Computed values

| compound | space group | case | functional | remark | result |
|---|---|---|---|---|---|
| amorphous 3:1:1 indium-gallium-zinc oxide | - | O atom (bonded to 2 In, 1 Ga and 1 Zn; 2.64 Å from the defect) at an O vacancy with one H 3.6 Å away (charge -1; as H on metal; the missing O was bonded to 2 In and 1 Zn; the metals nearest to the vacant site are In at 1.6 Å, In at 2.1 Å, In at 2.2 Å, Zn at 2.6 Å and Zn at 3.1 Å) | LAK on r2SCAN geometries | such values missed their lab check; a learned potential made the glass; it may ionize in a larger cell; metals trap two of the electrons, and in HSE06 such forms are almost never as stable as charge +1 | C_Q(¹⁷O) -0.60 MHz |
| CH₃ adsorbed on Si-terminated IrSi(011) (axes b < a < c) with 19.1 Ir per nm² adsorbed beforehand | - | 1.57 nm² cell | rev-vdW-DF2 | an adsorbed state may be short-lived | net charge of the adsorbed species by Bader analysis -0.07 e; adsorbate-induced work function change -0.21 eV; highest harmonic vibrational frequency of the adsorbate 3031 cm-1 |
| Ta | Im3̄m, #229 | randomly placed Pd atoms on Ta sites, 12.0 per 100 lattice sites | PBEsol | - | N(E_F) 0.94 states/(eV atom) |
| Al₂O₃/In₀.₅Ga₀.₅As(110) with Ga_As near the interface | - | 5.1 Å into the In0.5Ga0.5As from interface 1, the upper (110) face of In0.5Ga0.5As against Al2O3, at a site bonded to 2 Ga + 2 In, Fermi level at the VBM of In0.5Ga0.5As, against α-Ga and grey As | HISS | one site in one model; a hybrid's energy for a metal is a doubtful reference; not checked against measurements | formation energy of the defect with charge q = +2 2.80 eV; formation energy of the defect with charge q = +1 2.59 eV; formation energy of the defect with charge q = 0 2.61 eV; formation energy of the defect with charge q = -1 2.97 eV; formation energy of the defect with charge q = -2 3.70 eV |